Calculated properties

At the r²SCAN level, the P63mc phase of ZnO incorporating 1.2×10²¹ Ga atoms per cm³ in place of 2.78% of its Zn atoms (periodically doped with neutral impurities, r2SCAN cell parameters from before doping, excluding SOC) (remark: not checked against measurements) shows a number of conduction electrons per impurity atom of 1.

According to LAK on r2SCAN geometries, rhombohedral (R3m) InGaZnO₄ in which 6.25% of the Zn is replaced by Ge ([Ge] = 7.7×10²⁰ cm⁻³) (crystalline, Ga and Zn in distinct layers, ordered neutral dopants, lattice constants fixed at pristine r2SCAN values, SOC neglected) (remark: not checked against measurements) has a number of conduction electrons per impurity atom of 2.

At the TASK on r2SCAN geometries level, R3m InGaZnO₄ with 11.1% of the In atoms replaced by Zr (1.4×10²¹ cm⁻³) (crystalline, Ga and Zn in distinct layers, ordered neutral dopants, lattice constants fixed at pristine r2SCAN values, SOC neglected) (remark: not checked against measurements) shows a number of conduction electrons per impurity atom of 1.

At the LAK on r2SCAN geometries level, R3m InGaZnO₄ with 25% of the In atoms replaced by Ce (3.1×10²¹ cm⁻³) (crystalline, Ga and Zn in distinct layers, ordered neutral dopants, lattice constants fixed at pristine r2SCAN values, SOC neglected) (remark: not checked against measurements; one dopant per cell can't show mixed charge states; dopant states pin the Fermi level, so the carrier count is an estimate) shows a number of conduction electrons per impurity atom of 0.12.

According to TASK on r2SCAN geometries, R3m InGaZnO₄ with 11.1% of the Ga atoms replaced by Hf (1.4×10²¹ cm⁻³) (crystalline, Ga and Zn in distinct layers, ordered neutral dopants, lattice constants fixed at pristine r2SCAN values, SOC neglected) (remark: not checked against measurements) has a number of conduction electrons per impurity atom of 1.

At the LAK on r2SCAN geometries level, the Fd-3m germanium host with arsenic impurities at 3.12% occupancy of the Ge site (1.4×10²¹ cm⁻³) (periodic neutral impurities, r2SCAN lattice of the undoped host, spin-orbit coupling neglected, conduction band minimum taken at the L point) (remark: not checked against measurements) shows a number of conduction electrons per impurity atom of 1.

According to r²SCAN, heavily Cl-doped In₂O₃ (Ia-3) with 2.08% substitution on the O sublattice (9.5×10²⁰ cm⁻³) (periodically doped with neutral impurities, r2SCAN cell parameters from before doping, excluding SOC) (remark: not checked against measurements) has a number of conduction electrons per impurity atom of 1.

At the TASK on r2SCAN geometries level, SnO2 (P42/mnm) with Cl on 3.12% of the O sites (1.7×10²¹ cm⁻³) (periodic array of neutral dopants, at the undoped r2SCAN lattice, site symmetry mm2, no spin-orbit coupling) (remark: not checked against measurements; another form is close in energy, and other methods may prefer it) shows a number of conduction electrons per impurity atom of 1.

At the LAK on r2SCAN geometries level, silicon-doped InP (F-43m) with a dopant concentration of 6.1×10²⁰ atoms/cm³ (3.12% of the indium replaced) (periodic dopant array, charge state q = 0, cell fixed to the undoped r2SCAN+rVV10 lattice, no SOC) (remark: not checked against measurements) shows a number of conduction electrons per impurity atom of 1.

At the LAK on r2SCAN geometries level, silicon-doped InAs (F-43m) with a dopant concentration of 5.6×10²⁰ atoms/cm³ (3.12% of the indium replaced) (periodic dopant array, charge state q = 0, cell fixed to the undoped r2SCAN+rVV10 lattice, no SOC) (remark: not checked against measurements) shows a number of conduction electrons per impurity atom of 1.

According to r²SCAN, SnO2 (P42/mnm) with Cl on 2.08% of the O sites (1.1×10²¹ cm⁻³) (periodic array of neutral dopants, at the undoped r2SCAN lattice, site symmetry mm2, no spin-orbit coupling) (remark: not checked against measurements; another form is close in energy, and other methods may prefer it) has a number of conduction electrons per impurity atom of 1.

At the HSE06 on r2SCAN geometries level, ZnO (P63mc) with In on 6.25% of the Zn sites (2.6×10²¹ cm⁻³) (periodic array of neutral dopants, at the undoped r2SCAN lattice, no spin-orbit coupling) (remark: not checked against measurements) shows a number of conduction electrons per impurity atom of 1 and a calculated energy gap of the pure host crystal of 2.514 eV.

According to r²SCAN, ZnO (P63mc) with Al on 2.78% of the Zn sites (1.2×10²¹ cm⁻³) (periodic array of neutral dopants, at the undoped r2SCAN lattice, no spin-orbit coupling) (remark: not checked against measurements) has a number of conduction electrons per impurity atom of 1.

According to r²SCAN, As-substituted 4H-SiC (P63mc, 2.08% of C atoms replaced, dopant density 1.0×10²¹ cm⁻³) (periodic neutral impurity centers of 3m symmetry, hexagonal site with a first shell of 4 Si, pristine r2SCAN lattice vectors, non-SOC calculation) (remark: not checked against measurements; another form is close in energy, and other methods may prefer it) has a number of conduction electrons per impurity atom of 1.

At the TASK on r2SCAN geometries level, Ge (Fd-3m) with Bi on 3.12% of the Ge sites (1.4×10²¹ cm⁻³) (periodic array of neutral dopants, at the undoped r2SCAN lattice, no spin-orbit coupling, conduction band edge taken at L) (remark: not checked against measurements) shows a number of conduction electrons per impurity atom of 1.

According to HSE06 on r2SCAN geometries, Ge (Fd-3m) with Sb on 3.12% of the Ge sites (1.4×10²¹ cm⁻³) (periodic array of neutral dopants, at the undoped r2SCAN lattice, no spin-orbit coupling, conduction band edge taken at L) (remark: not checked against measurements) has a number of conduction electrons per impurity atom of 1.